AlN (aluminum nitride), molybdenum interstitial (Mo$_{\mathrm{i}}$), charge state q = 0 by DFT-PBEsol (remark: from a small supercell, whose images affect the defect strongly) => 4th to 6th shortest Mo–Al interatomic distance 2.44 Å, bond-stretching force constant k between Mo and its 4th through 6th closest Al atoms 7.2 eV/Å²